DFT results

rev-vdW-DF2 run on CHCCH adsorbed on N-terminated ε-TaN(10-11) finished: smallest bond length between C of the adsorbate and Ta of the surface = 2.20 angstrom, smallest bond length between C of the adsorbate and N of the surface = 1.47 angstrom, C–H bond length in the adsorbate = 1.10 angstrom, length of the longest C-C bond within the adsorbed species = 1.46 angstrom